Task: estimate the r²SCAN result for Ru4WTa5 [P4/mmm].
Answer: d ln μ/d ln V of the magnetic moment μ 3.83 and bulk modulus −V(∂P/∂V) 261 GPa

Task: estimate the r²SCAN result for Bi2NiMg6 [P-62m].
Answer: ε1 at 633 nm 9.6 and ε2 at 633 nm 31

Task: estimate the r²SCAN result for BiCu2Sc2 [P4/mbm].
Answer: per-atom electron population of the occupied Sc(3d) states 1.9, occupied Sc 3d band center relative to the Fermi level -1.82 eV, per-atom electron population of the occupied Cu(3d) states 9.7, occupied Cu 3d band center relative to the Fermi level -3.43 eV, per-atom electron population of the occupied Bi(6s) states 1.7 and occupied Bi 6s band center relative to the Fermi level -11.63 eV

Q: What does r²SCAN give for CuPt15Cr4 [P4/mmm]?
A: The Vzz at the Cu nucleus is 1.09 ×10²¹ V/m², the ηQ(Cu) is 0.00, the Cu NQCC (absolute value) is 5.81 MHz and the highest nuclear quadrupole resonance frequency of copper is 2.91 MHz.